Simulation summary

GaNiS2Br2 (Pmm2, no. 25) | rVV10 | lattice constant a: 3.512 Å | lattice constant b: 5.000 Å | lattice constant c: 7.533 Å
GaS (P63mc, no. 186) | PBE+D3(BJ) | lattice constant a: 3.591 Å | lattice constant c: 30.82 Å
Ru3WO8 (P2/m, no. 10) | DFT (PBE) | lattice constant a: 4.629 Å | lattice constant b: 3.059 Å | lattice constant c: 9.279 Å
ZnHgCdTe3 (P3m1, no. 156), Ga_Cd defect, substitution level 1/4 | DFT (r2SCAN) | lattice constant a: 4.523 Å | lattice constant c: 11.18 Å | mean distance from the doped site to its 4 nearest neighbours: 2.744 Å | change in volume per atom: -0.163 %
φ-In2Ag | DFT (PBE) | lattice constant a: 6.949 Å | lattice constant c: 5.817 Å | density: 7.979 g/cm³ | mean distance to the nearest neighbour: 2.972 Å | shortest distance between two atoms: 2.909 Å [lab value: a = 6.883, c = 5.615 Å (CuAl2 type)]
fluorite-type SrCl2 (Fm-3m, no. 225) | DFT (PBEsol) | lattice constant a: 6.902 Å | density: 3.202 g/cm³ | mean distance to the nearest neighbour: 2.989 Å | shortest distance between two atoms: 2.989 Å [lab value: a = 7 Å (cubic), density = 3.052 g/cm³ (fluorite, 300 K, X-ray density)]
ordered Sc0.8In0.2N (R-3m, no. 166), Ca_Sc defect (site 2 of 2), Ca doping level: 25% | DFT (LDA) | lattice constant a: 3.208 Å | lattice constant c: 39.61 Å | mean distance from the doped site to its 6 nearest neighbours: 2.413 Å | change in volume per atom: 5.170 %
ordered In0.5Al0.5N (Pna21, no. 33) | DFT (PBEsol) | lattice constant a: 5.715 Å | lattice constant b: 6.636 Å | lattice constant c: 5.363 Å | density: 5.546 g/cm³ | mean distance to the nearest neighbour: 1.955 Å | shortest distance between two atoms: 1.886 Å
NiIBr (R3m, no. 160) | rev-vdW-DF2 | lattice constant a: 3.797 Å | lattice constant c: 18.75 Å | density: 5.649 g/cm³ | mean distance to the nearest neighbour: 2.619 Å | mean spacing of the layers: 6.251 Å
ZnCdMgTe3 (P63mc, no. 186), Cl_Te defect (next to 1 Cd and 3 Mg), substitution level 1/18 | DFT (PBEsol) | lattice constant a: 4.486 Å | lattice constant c: 22.06 Å | mean distance from the doped site to its 4 nearest neighbours: 2.914 Å | change in volume per atom: 0.680 %
InAlAsP (P3m1) | DFT (r2SCAN) | lattice constant a: 4.085 Å | lattice constant c: 6.713 Å | density: 4.240 g/cm³ | mean distance to the nearest neighbour: 2.438 Å | shortest distance between two atoms: 2.367 Å
Ni2P2As3F3 (Cm) | rev-vdW-DF2 | lattice constant a: 6.200 Å | lattice constant b: 9.575 Å | lattice constant c: 6.572 Å | density: 3.936 g/cm³ | mean distance to the nearest neighbour: 2.002 Å | β of the conventional cell: 94.20 °
ordered Hf0.5Zr0.5N (P3m1, no. 156) | DFT (PBE) | lattice constant a: 3.171 Å | lattice constant c: 21.88 Å
tetragonal rutile SnO2 | DFT (PBE) | lattice constant a: 4.829 Å | lattice constant c: 3.239 Å [lab value: a = 4.74, c = 3.19 Å (rutile)]
Li2SiMoTe6 (Cm, no. 8), Se_Te defect (site 2 of 5), substitution level 1/18 | DFT (PBE) | lattice constant a: 12.41 Å | lattice constant b: 8.372 Å | lattice constant c: 7.142 Å | mean distance from the doped site to its 3 nearest neighbours: 2.548 Å | change in volume per atom: -1.076 %
BN, Si_B defect in a sheet, substitution level 1/16 | DFT (r2SCAN) | lattice constant a: 2.513 Å | height between the outermost atoms: 1.129 Å | mean distance from the doped site to its 3 nearest neighbours: 1.702 Å | change in area per atom: 0.934 %